Simulation summary

amorphous multicomponent oxide with In, Ga and Zn cations in a mole ratio of 1:1:2, O atom (bonded to 1 In, 1 Ga and 1 Zn; 3.31 Å from the defect) at interstitial H (charge +1; as a hydroxyl; nearest metals Zn at 2.3 Å, In at 2.6 Å, In at 2.8 Å, Ga at 2.8 Å and Zn at 3.3 Å) | HSE06 on r2SCAN geometries (remark: such values missed their lab check; a learned potential made the glass) | oxygen-17 quadrupolar coupling C_Q: 3.95 MHz
amorphous multicomponent oxide with In, Ga and Zn cations in a mole ratio of 1:3:6, O atom (bonded to 2 Ga and 1 Zn; 3.50 Å from the defect) at interstitial H (charge +1; as a hydroxyl; nearest metals Zn at 2.5 Å, Zn at 2.5 Å, In at 2.7 Å, Ga at 2.9 Å and Zn at 3.0 Å) | LAK on r2SCAN geometries (remark: such values missed their lab check; a learned potential made the glass; the structure isn't a minimum in HSE06) | oxygen-17 quadrupolar coupling C_Q: 5.20 MHz
cobalt monoaluminide (CoAl) in Pm-3m, #221, freestanding 1.8 nm thick membrane with (110) surface orientation, made, 9 atomic layers, 300 K, current along [001] | PBEsol (remark: not checked against measurements) | width-normalized ballistic conductance at ΔEF = -0.2 eV: 14.9 G₀/nm | width-normalized ballistic conductance at ΔEF = -0.1 eV: 14.0 G₀/nm | width-normalized ballistic conductance at ΔEF = +0.1 eV: 14.0 G₀/nm | width-normalized ballistic conductance at ΔEF = +0.2 eV: 15.2 G₀/nm
amorphous SiO2 (OH/Si = 1/6, modeled as Si36O75H6), one CO2 molecule, at one cell's lowest site, centred 2.85 Å from the nearest atom of the undisturbed glass, closest contact O to H 1.96 Å | rev-vdW-DF2 on r2SCAN+rVV10 geometries (remark: not checked against measurements; the glass is a bond-switching model) | ΔE_sol (free gas → dissolved state, negative if exothermic): -0.39 eV
a-MoO3 surface (4.1 OH nm⁻²) representing the native oxide of molybdenum, full inhibitor layer of (dimethylamino)trimethylsilane (bound by SiMe3(NMe2) + H* → SiC3H9* + C2H7N), 1.46 nm² cell, 2.7 molecules per nm² | r2SCAN+rVV10 (remark: one patch of a glass that a learned potential made) | slab HOMO energy vs. vacuum: -6.70 eV | lowest unoccupied level of the slab relative to vacuum: -4.41 eV
zinc-blende GaP in F-43m, vacancy of P, charge -2, spin 1/2, about C2 symmetry | PBEsol on HSE06 geometries (remark: this charge is never the stable one) | total spin population on the Ga atoms: 0.59 electrons | total spin population on the P atoms: 0.41 electrons
the gas-phase dissociative ionization e⁻ + InHBr2 → InHBr + Br⁺ + 2 e⁻ | ωB97M-V//ωB97X-D3(BJ) (remark: not checked against measurements) | Eth (thermochemical, 0 K): 15.07 eV
the aqueous cleavage of the Si-Br bond of SiH2(SiH3)-Br (a cluster model of silicon after a halogen's etch) by HF, 3 further explicit waters, etchant at 1 mol/L, an alternative to the lowest path found, direct path with no adduct | DLPNO-CCSD(T)/CBS//B3LYP-D4 plus ωB97M-V/SMD solvation (remark: this method missed its lab check) | largest free energy barrier at 25 °C measured from the reactants or any preceding minimum: 40.1 kJ/mol
NiAl in Pm-3m, interstitial P | r2SCAN + defect scattering theory (remark: not checked against measurements; may depend on the cell's size) | specific residual resistivity (dilute limit): 13.6 μΩ cm per at.%
CH2CHC on Mo(110) | rev-vdW-DF2 (remark: this method missed its lab check) | formation energy relative to CH4(g) and H2(g): 1.90 eV
gas-phase reaction InMe2Et → InMeEt + Me | PBE0-D3(BJ) | reactant In-C distance to the leaving group: 2.167 Å | total Wiberg-Mayer bond index to the leaving ligand: 0.84 | relaxed force constant of the bond that breaks: 183 N/m | atoms-in-molecules (AIM) charge on the leaving ligand in the reactant: -0.42 e | electronic dissociation energy to unrelaxed fragments: 304 kJ/mol
non-crystalline In-Zn oxide of metal composition In:Zn = 1:2, O vacancy (charge +1; the missing O was bonded to 4 In; nearest metals In at 1.9 Å, In at 2.0 Å, In at 2.5 Å, Zn at 2.9 Å and In at 3.0 Å) | r2SCAN (remark: not checked against measurements; a learned potential made the glass; it may ionize in a larger cell; this form is never the stable one in HSE06) | rms width of the whole ESR spectrum from In, Ga and H hyperfine coupling: 275.3 mT | overall ESR hyperfine broadening from In, Ga and H nuclei (standard deviation σ, single dominant nucleus excluded): 72.7 mT | fractional spin participation ratio in a supercell of approximately 160 atoms: 0.067
water-solvated [MgF(OH)(H2O)4] complex, distorted octahedral, singlet | ωB97M-V/SMD//B3LYP-D4 with no outer waters | Wiberg bond order of the Mg–F bond: 0.12 | Mg-OH bond order (Wiberg): 0.13 | lowest Mg–OH2 Wiberg bond index: 0.06 | largest Wiberg index between magnesium and any aqua ligand: 0.09
ordered Sc0.125Al0.875N in Cm, #8, As atom occupying an Al lattice site (As_Al), an ordered alloy, on the 2a site with 4 N neighbours at a mean 1.91 Å | DD-RSH-CAM (remark: a further charge may be stable) | highest thermodynamically stable charge state: 2 e
the reaction MoO2Br2* + SiH3* → MoO2Br* + SiH3Br* on Si-terminated hexagonal MoSi2(10-11) | rev-vdW-DF2 | Mo-Br bond length in the transition state (breaking bond): 2.69 Å | dTS(Br-Si), forming bond: 2.53 Å | ν_imag of the transition state (magnitude, slab frozen): 187 cm-1 | net Bader charge of the adsorbate at the transition state: -1.82 e | zero-point vibrational energy correction to the forward reaction barrier: 0.03 eV
h-boron nitride in P63/mmc, #194, vacancy on the B sublattice (V_B), at the measured lattice, charge -2, spin 1/2, about Cs symmetry, nucleus: B with 3 N at 1.39 to 1.47 Å, 1.39 Å from the atom with the most spin, mean of 2 alike | HSE06 (remark: in a test radical the isotropic part was over 25% off the all-electron value) | smallest-magnitude principal value of the ¹¹B hyperfine tensor: -1.16 MHz | intermediate-magnitude principal value of A(¹¹B): -9.36 MHz | ¹¹B hyperfine tensor eigenvalue of largest magnitude: -13.2 MHz | core-polarization correction to the ¹¹B Fermi-contact hyperfine coupling: 1.69 MHz